Simulation summary

ωB97M-V/SMD//B3LYP-D4 gives the aqueous cleavage of the P-O bond of [PH(O)2-OPH(O)2]²⁻ by water (associative pathway in pure water, 3 extra explicit H2O) (remark: this method missed its lab check; the change with temperature is unreliable; continuum solvation is poor at so high a charge) a largest free energy barrier at 80 °C measured from the reactants or any preceding minimum of 133.3 kJ mol⁻¹, a common logarithm of the transition-state theory (TST) rate per bond per second in pure water at 80 °C of -6.9, a largest free energy barrier at 160 °C measured from the reactants or any preceding minimum of 145.9 kJ mol⁻¹ and a common logarithm of the transition-state theory (TST) rate per bond per second in pure water at 160 °C of -4.6.
ωB97M-V/SMD//B3LYP-D4 gives Hf–N bond cleavage in Hf(OH)3-NH2 (a cluster model of an oxidized hafnium nitride surface) by HF2⁻ in aqueous solution (3 additional explicit water molecules, 1 M etchant, pathway in which the metal first binds the incoming group) (remark: this method missed its lab check; the change with temperature is unreliable; the metal has fewer neighbors than in many solids, so may react far more easily than its film; the metal may hold too few waters; ωB97M-V's barriers on metals are below measured ones) a largest free energy barrier at 80 °C measured from the reactants or any preceding minimum of 53.7 kJ mol⁻¹ and a log10 of the pseudo-first-order Eyring rate constant per bond in s⁻¹ at 80 °C and 1 mol/L etchant of 4.9.
ωB97M-V/SMD//B3LYP-D4 gives the aqueous cleavage of the Si-O bond of Si(OH)F2-OSiH3 (a cluster model of SiO2) by F⁻ (1 further explicit water, etchant at 1 mol/L, associative path) (remark: this method missed its lab check; the change with temperature is unreliable; with so few waters the separated reactants lie too high, so the etchant seems too reactive) a largest free energy barrier at 80 °C measured from the reactants or any preceding minimum of 80.8 kJ mol⁻¹ and a log10 of the pseudo-first-order Eyring rate constant per bond in s⁻¹ at 80 °C and 1 mol/L etchant of 0.9.
ωB97M-V/SMD//B3LYP-D4 predicts that Ge–Si bond cleavage in Ge(GeH3)2(OH)-SiH3 (a cluster model of SiGe) by F⁻ in aqueous solution (with 3 extra water molecules treated explicitly, 1 mol L⁻¹ etchant, direct pathway involving no adduct) (remark: this method missed its lab check; the change with temperature is unreliable; ωB97M-V's barriers for Ge and SiGe are far above those from measured etch rates) has a largest free energy barrier at 80 °C measured from the reactants or any preceding minimum of 152.0 kJ mol⁻¹ and a log10 of the pseudo-first-order Eyring rate constant per bond in s⁻¹ at 80 °C and 1 mol/L etchant of -9.6.
ωB97M-V/SMD//B3LYP-D4 predicts that the aqueous cleavage of the Al-N bond of [Al(OH)3-NH2]⁻ (a cluster model of AlN in an alkali) by H2O2 (keeping its O-O bond) (3 additional explicit water molecules, 1 M etchant, pathway in which the metal first binds the incoming group) (remark: this method missed its lab check; the change with temperature is unreliable; the metal has fewer neighbors than in many solids, so may react far more easily than its film; the metal may hold too few waters; ωB97M-V's barriers on metals are below measured ones) has a largest free energy barrier at 80 °C measured from the reactants or any preceding minimum of 42.5 kJ mol⁻¹ and a log10 of the pseudo-first-order Eyring rate constant per bond in s⁻¹ at 80 °C and 1 mol/L etchant of 6.6.
ωB97M-V/SMD//B3LYP-D4 predicts that water attack that cleaves the Ge–N bond of the oxidized germanium nitride surface model Ge(OH)3-NH2 in an aqueous medium (associative pathway in pure water, 3 extra explicit H2O) (remark: this method missed its lab check; the change with temperature is unreliable) has a largest free energy barrier at 80 °C measured from the reactants or any preceding minimum of 54.7 kJ mol⁻¹, a common logarithm of the transition-state theory (TST) rate per bond per second in pure water at 80 °C of 4.8, a largest free energy barrier at 160 °C measured from the reactants or any preceding minimum of 69.3 kJ mol⁻¹ and a common logarithm of the transition-state theory (TST) rate per bond per second in pure water at 160 °C of 4.6.
ωB97M-V/SMD//B3LYP-D4 gives the aqueous cleavage of the Sc-O bond of Sc(OH)F(H2O)-OSc(OH)2(H2O) (a cluster model of Sc2O3) by water (3 further explicit waters, in pure water, hydrolysis) (remark: this method missed its lab check; the change with temperature is unreliable; the metal has fewer neighbors than in many solids, so may react far more easily than its film; the metal may hold too few waters; ωB97M-V's barriers on metals are below measured ones; forms with a further bridge, which can be much lower, were left out) a largest free energy barrier at 80 °C measured from the reactants or any preceding minimum of 48.2 kJ mol⁻¹, a common logarithm of the transition-state theory (TST) rate per bond per second in pure water at 80 °C of 5.7, a largest free energy barrier at 160 °C measured from the reactants or any preceding minimum of 49.4 kJ mol⁻¹ and a common logarithm of the transition-state theory (TST) rate per bond per second in pure water at 160 °C of 7.0.
ωB97M-V/SMD//B3LYP-D4 gives the HF2⁻-induced splitting of the Si–N bond of the water-solvated silicon nitride cluster Si(NHSiH3)2F-NHSiH3 (microsolvated by 3 extra waters, 1 mol/L etchant, associative route) (remark: this method missed its lab check; the change with temperature is unreliable; ωB97M-V's Si-N barriers are far below those from measured etch rates) a largest free energy barrier at 80 °C measured from the reactants or any preceding minimum of 47.2 kJ mol⁻¹ and a log10 of the pseudo-first-order Eyring rate constant per bond in s⁻¹ at 80 °C and 1 mol/L etchant of 5.9.
ωB97M-V/SMD//B3LYP-D4 predicts that OH⁻-mediated Si–O bond scission in the SiO2 model cluster Si(OH)2F-OSi(OH)3 in water (microsolvated by 3 extra waters, 1 mol/L etchant, associative route) (remark: this method missed its lab check; the change with temperature is unreliable) has a largest free energy barrier at 80 °C measured from the reactants or any preceding minimum of 41.9 kJ mol⁻¹ and a log10 of the pseudo-first-order Eyring rate constant per bond in s⁻¹ at 80 °C and 1 mol/L etchant of 6.7.
ωB97M-V/SMD//B3LYP-D4 predicts that the aqueous cleavage of the Ga-O bond of Ga(OH)2(H2O)-OIn(OH)2(H2O) (a cluster model of an oxide of In, Ga, Zn or Sn, such as IGZO or ITO) by oxalic acid (3 additional explicit water molecules, 1 M etchant, pathway in which the metal first binds the incoming group) (remark: this method missed its lab check; the change with temperature is unreliable; the metal has fewer neighbors than in many solids, so may react far more easily than its film; the metal may hold too few waters; ωB97M-V's barriers on metals are below measured ones; forms with a further bridge, which can be much lower, were left out) has a largest free energy barrier at 80 °C measured from the reactants or any preceding minimum of 42.6 kJ mol⁻¹ and a log10 of the pseudo-first-order Eyring rate constant per bond in s⁻¹ at 80 °C and 1 mol/L etchant of 6.6.
ωB97M-V/SMD//B3LYP-D4 gives scission of the Si–N bond in a corner Si(NH2)-NH moiety of the Si4(NH)6 cage, a molecular model of silicon nitride with H substituents at the remaining corners, by aqueous F⁻ (microsolvated by 3 extra waters, 1 mol/L etchant, associative route) (remark: this method missed its lab check; the change with temperature is unreliable; ωB97M-V's Si-N barriers are far below those from measured etch rates) a largest free energy barrier at 80 °C measured from the reactants or any preceding minimum of 67.7 kJ mol⁻¹ and a log10 of the pseudo-first-order Eyring rate constant per bond in s⁻¹ at 80 °C and 1 mol/L etchant of 2.9.
ωB97M-V/SMD//B3LYP-D4 gives the reaction of NH2OH, via its O atom, with the SiO2 cluster model Si(OH)3-OSiH3 that breaks the Si–O bond in aqueous solution (microsolvated by 3 extra waters, 1 mol/L etchant, associative route) (remark: this method missed its lab check; the change with temperature is unreliable) a largest free energy barrier at 80 °C measured from the reactants or any preceding minimum of 98.4 kJ mol⁻¹ and a log10 of the pseudo-first-order Eyring rate constant per bond in s⁻¹ at 80 °C and 1 mol/L etchant of -1.7.
ωB97M-V/SMD//B3LYP-D4 gives the reaction of the F⁻ anion with the silicon nitride model compound Si(NH2)(OH)2-NH2 to break the Si–N bond under aqueous conditions (microsolvated by 3 extra waters, 1 mol/L etchant, associative route) (remark: this method missed its lab check; the change with temperature is unreliable; ωB97M-V's Si-N barriers are far below those from measured etch rates) a largest free energy barrier at 80 °C measured from the reactants or any preceding minimum of 70.8 kJ mol⁻¹ and a log10 of the pseudo-first-order Eyring rate constant per bond in s⁻¹ at 80 °C and 1 mol/L etchant of 2.4.
ωB97M-V/SMD//B3LYP-D4 predicts that NH2O⁻-mediated Ge–Si bond scission in the SiGe model cluster GeH2(SiH3)-SiH3 in water (with 3 extra water molecules treated explicitly, 1 mol L⁻¹ etchant, direct pathway involving no adduct) (remark: this method missed its lab check; the change with temperature is unreliable; ωB97M-V's barriers for Ge and SiGe are far above those from measured etch rates) has a largest free energy barrier at 80 °C measured from the reactants or any preceding minimum of 135.1 kJ mol⁻¹ and a log10 of the pseudo-first-order Eyring rate constant per bond in s⁻¹ at 80 °C and 1 mol/L etchant of -7.1.
ωB97M-V/SMD//B3LYP-D4 predicts that Sn–O bond cleavage in Sn(OH)3-OSn(OH)3 (a cluster model of SnO2) by F⁻ in aqueous solution (4 additional explicit water molecules, 1 M etchant, pathway in which the metal first binds the incoming group) (remark: this method missed its lab check; the change with temperature is unreliable; the metal has fewer neighbors than in many solids, so may react far more easily than its film; the metal may hold too few waters; ωB97M-V's barriers on metals are below measured ones; forms with a further bridge, which can be much lower, were left out) has a largest free energy barrier at 80 °C measured from the reactants or any preceding minimum of 49.0 kJ mol⁻¹ and a log10 of the pseudo-first-order Eyring rate constant per bond in s⁻¹ at 80 °C and 1 mol/L etchant of 5.6.
ωB97M-V/SMD//B3LYP-D4 gives the rupture of the Ge–H bond in GeH3-H on reaction with F⁻ in aqueous medium (with 3 extra water molecules treated explicitly, 1 mol L⁻¹ etchant, direct pathway involving no adduct) (remark: this method missed its lab check; the change with temperature is unreliable; ωB97M-V's barriers for Ge and SiGe are far above those from measured etch rates) a largest free energy barrier at 80 °C measured from the reactants or any preceding minimum of 179.0 kJ mol⁻¹ and a log10 of the pseudo-first-order Eyring rate constant per bond in s⁻¹ at 80 °C and 1 mol/L etchant of -13.6.
ωB97M-V/SMD//B3LYP-D4 gives the aqueous cleavage of the Ge-Ge bond of GeH3-GeH3 (a cluster model of germanium) by water (direct reaction in pure water with 3 more waters included explicitly, no intermediate adduct) (remark: this method missed its lab check; the change with temperature is unreliable; rough, as its top isn't a saddle; ωB97M-V's barriers for Ge and SiGe are far above those from measured etch rates) a largest free energy barrier at 80 °C measured from the reactants or any preceding minimum of 172.6 kJ mol⁻¹, a common logarithm of the transition-state theory (TST) rate per bond per second in pure water at 80 °C of -12.7, a largest free energy barrier at 160 °C measured from the reactants or any preceding minimum of 182.7 kJ mol⁻¹ and a common logarithm of the transition-state theory (TST) rate per bond per second in pure water at 160 °C of -9.1.
ωB97M-V/SMD//B3LYP-D4 gives the Si–Cl bond-breaking reaction in water between H3PO4 and the Si(SiH3)3–Cl cluster model of halogen-etched Si (microsolvated by 3 extra waters, 1 mol/L etchant, associative route) (remark: this method missed its lab check; the change with temperature is unreliable; rough, as its top isn't a saddle) a largest free energy barrier at 80 °C measured from the reactants or any preceding minimum of 80.7 kJ mol⁻¹, a log10 of the pseudo-first-order Eyring rate constant per bond in s⁻¹ at 80 °C and 1 mol/L etchant of 0.9, a largest free energy barrier at 160 °C measured from the reactants or any preceding minimum of 96.4 kJ mol⁻¹ and a log10 of the pseudo-first-order Eyring rate constant per bond in s⁻¹ at 160 °C and 1 mol/L etchant of 1.3.
ωB97M-V/SMD//B3LYP-D4 gives the reaction of the F⁻ anion with the silicon nitride model compound Si(NHSiH3)(NH2)2-NHSiH3 to break the Si–N bond under aqueous conditions (microsolvated by 3 extra waters, 1 mol/L etchant, associative route) (remark: this method missed its lab check; the change with temperature is unreliable; ωB97M-V's Si-N barriers are far below those from measured etch rates) a largest free energy barrier at 80 °C measured from the reactants or any preceding minimum of 91.7 kJ mol⁻¹ and a log10 of the pseudo-first-order Eyring rate constant per bond in s⁻¹ at 80 °C and 1 mol/L etchant of -0.7.
ωB97M-V/SMD//B3LYP-D4 predicts that H3PO4-mediated Si–N bond scission in the SiBN model cluster Si(NH2)3-NHBH2 in water (microsolvated by 3 extra waters, 1 mol/L etchant, associative route) (remark: this method missed its lab check; the change with temperature is unreliable; probably overstates the barrier, as another protonated group would leave first; ωB97M-V's Si-N barriers are far below those from measured etch rates) has a largest free energy barrier at 80 °C measured from the reactants or any preceding minimum of 99.7 kJ mol⁻¹, a log10 of the pseudo-first-order Eyring rate constant per bond in s⁻¹ at 80 °C and 1 mol/L etchant of -1.9, a largest free energy barrier at 160 °C measured from the reactants or any preceding minimum of 100.3 kJ mol⁻¹ and a log10 of the pseudo-first-order Eyring rate constant per bond in s⁻¹ at 160 °C and 1 mol/L etchant of 0.9.
ωB97M-V/SMD//B3LYP-D4 predicts that the HF2⁻-induced splitting of the Si–N bond of the water-solvated silicon nitride cluster Si(OH)3-NH2 (microsolvated by 3 extra waters, 1 mol/L etchant, associative route) (remark: this method missed its lab check; the change with temperature is unreliable; ωB97M-V's Si-N barriers are far below those from measured etch rates) has a largest free energy barrier at 80 °C measured from the reactants or any preceding minimum of 42.2 kJ mol⁻¹ and a log10 of the pseudo-first-order Eyring rate constant per bond in s⁻¹ at 80 °C and 1 mol/L etchant of 6.6.
ωB97M-V/SMD//B3LYP-D4 gives the Si-O bond-breaking step in PSG wet etching by water alone (cluster model Si(OH)3-OPO(OH)2) (associative pathway in pure water, 3 extra explicit H2O) (remark: this method missed its lab check; the change with temperature is unreliable) a largest free energy barrier at 80 °C measured from the reactants or any preceding minimum of 47.7 kJ mol⁻¹, a common logarithm of the transition-state theory (TST) rate per bond per second in pure water at 80 °C of 5.8, a largest free energy barrier at 160 °C measured from the reactants or any preceding minimum of 54.4 kJ mol⁻¹ and a common logarithm of the transition-state theory (TST) rate per bond per second in pure water at 160 °C of 6.4.
ωB97M-V/SMD//B3LYP-D4 gives the aqueous cleavage of the Si-C bond of SiF-CH2 at a corner of the cage Si4(CH2)6, whose other corners bear H (a cluster model of SiC) by OH⁻ (microsolvated by 3 extra waters, 1 mol/L etchant, associative route) (remark: this method missed its lab check; the change with temperature is unreliable) a largest free energy barrier at 80 °C measured from the reactants or any preceding minimum of 128.0 kJ mol⁻¹ and a log10 of the pseudo-first-order Eyring rate constant per bond in s⁻¹ at 80 °C and 1 mol/L etchant of -6.1.
ωB97M-V/SMD//B3LYP-D4 predicts that the aqueous cleavage of the P-O bond of [P(O)(OH)2-OP(O)2(OH)]⁻ by water (direct reaction in pure water with 3 more waters included explicitly, no intermediate adduct) (remark: this method missed its lab check; the change with temperature is unreliable) has a largest free energy barrier at 80 °C measured from the reactants or any preceding minimum of 117.9 kJ mol⁻¹, a common logarithm of the transition-state theory (TST) rate per bond per second in pure water at 80 °C of -4.6, a largest free energy barrier at 160 °C measured from the reactants or any preceding minimum of 122.3 kJ mol⁻¹ and a common logarithm of the transition-state theory (TST) rate per bond per second in pure water at 160 °C of -1.8.
ωB97M-V/SMD//B3LYP-D4 predicts that the acidic hydrolysis of the SiC or SiCO cluster model Si(CH2SiH3)2F-CH2SiH3 at its Si–C bond by H3O⁺ in the aqueous phase (with 3 extra water molecules treated explicitly, 1 mol L⁻¹ etchant, direct pathway involving no adduct) (remark: this method missed its lab check; the change with temperature is unreliable; probably too high, as the hydronium must stay beside the bond) has a largest free energy barrier at 80 °C measured from the reactants or any preceding minimum of 181.5 kJ mol⁻¹, a log10 of the pseudo-first-order Eyring rate constant per bond in s⁻¹ at 80 °C and 1 mol/L etchant of -14.0, a largest free energy barrier at 160 °C measured from the reactants or any preceding minimum of 196.5 kJ mol⁻¹ and a log10 of the pseudo-first-order Eyring rate constant per bond in s⁻¹ at 160 °C and 1 mol/L etchant of -10.7.
ωB97M-V/SMD//B3LYP-D4 predicts that aqueous-phase W–O bond scission by HF + H3O⁺ in the WO3 model cluster WO2(OH)-OWO2OH (3 more waters included explicitly, 1 mol dm⁻³ etchant with its components already associated, metal first takes up the new ligand) (remark: this method missed its lab check; the change with temperature is unreliable; the metal has fewer neighbors than in many solids, so may react far more easily than its film; the metal may hold too few waters; ωB97M-V's barriers on metals are below measured ones; forms with a further bridge, which can be much lower, were left out) has a largest free energy barrier at 80 °C measured from the reactants or any preceding minimum of 49.4 kJ mol⁻¹ and a log10 k (Eyring, per bond, k in s⁻¹, 80 °C, 1 M preassociated etchant) of 5.6.
ωB97M-V/SMD//B3LYP-D4 predicts that OH⁻-mediated Ge–S bond scission in the GeS2 model cluster GeH2(OH)-SGeH3 in water (microsolvated by 3 extra waters, 1 mol/L etchant, associative route) (remark: this method missed its lab check; the change with temperature is unreliable) has a largest free energy barrier at 80 °C measured from the reactants or any preceding minimum of 51.0 kJ mol⁻¹ and a log10 of the pseudo-first-order Eyring rate constant per bond in s⁻¹ at 80 °C and 1 mol/L etchant of 5.3.
ωB97M-V/SMD//B3LYP-D4 gives HCl-mediated Ge–O bond scission in the GeO2 model cluster GeCl2(OH)-OGeH3 in water (associative mechanism, 3 additional explicit waters, preformed etchant complex at 1 mol/L) (remark: this method missed its lab check; the change with temperature is unreliable) a largest free energy barrier at 80 °C measured from the reactants or any preceding minimum of 47.5 kJ mol⁻¹ and a log10 k (Eyring, per bond, k in s⁻¹, 80 °C, 1 M preassociated etchant) of 5.8.
ωB97M-V/SMD//B3LYP-D4 gives Si–H bond scission by OH⁻(aq) in the Si(OSiH3)2(SiH3)–H cluster representing the native oxide of Si (microsolvated by 3 extra waters, 1 mol/L etchant, associative route) (remark: this method missed its lab check; the change with temperature is unreliable) a largest free energy barrier at 80 °C measured from the reactants or any preceding minimum of 48.4 kJ mol⁻¹ and a log10 of the pseudo-first-order Eyring rate constant per bond in s⁻¹ at 80 °C and 1 mol/L etchant of 5.7.
ωB97M-V/SMD//B3LYP-D4 predicts that the H3PO4-induced splitting of the Si–N bond in a water-solvated silicon nitride cluster (Si(NHSiH3)F2-NHSiH3) (microsolvated by 3 extra waters, 1 mol/L etchant, associative route) (remark: this method missed its lab check; the change with temperature is unreliable; ωB97M-V's Si-N barriers are far below those from measured etch rates) has a largest free energy barrier at 80 °C measured from the reactants or any preceding minimum of 47.6 kJ mol⁻¹, a log10 of the pseudo-first-order Eyring rate constant per bond in s⁻¹ at 80 °C and 1 mol/L etchant of 5.8, a largest free energy barrier at 160 °C measured from the reactants or any preceding minimum of 65.2 kJ mol⁻¹ and a log10 of the pseudo-first-order Eyring rate constant per bond in s⁻¹ at 160 °C and 1 mol/L etchant of 5.1.
ωB97M-V/SMD//B3LYP-D4 predicts that acidic B–O hydrolysis by H3O⁺(aq) in borosilicate glass modeled as the B(OH)2–OSi(OH)3 cluster (microsolvated by 3 extra waters, 1 mol/L etchant, associative route) (remark: this method missed its lab check; the change with temperature is unreliable; probably too high, as the hydronium must stay beside the bond) has a largest free energy barrier at 80 °C measured from the reactants or any preceding minimum of 87.3 kJ mol⁻¹, a log10 of the pseudo-first-order Eyring rate constant per bond in s⁻¹ at 80 °C and 1 mol/L etchant of -0.1, a largest free energy barrier at 160 °C measured from the reactants or any preceding minimum of 104.4 kJ mol⁻¹ and a log10 of the pseudo-first-order Eyring rate constant per bond in s⁻¹ at 160 °C and 1 mol/L etchant of 0.4.
ωB97M-V/SMD//B3LYP-D4 gives Ge–H bond cleavage in the germanium cluster model GeH(GeH3)(OH)-H by OH⁻ in aqueous solution (microsolvated by 3 extra waters, 1 mol/L etchant, associative route) (remark: this method missed its lab check; the change with temperature is unreliable; ωB97M-V's barriers for Ge and SiGe are far above those from measured etch rates) a largest free energy barrier at 80 °C measured from the reactants or any preceding minimum of 116.6 kJ mol⁻¹ and a log10 of the pseudo-first-order Eyring rate constant per bond in s⁻¹ at 80 °C and 1 mol/L etchant of -4.4.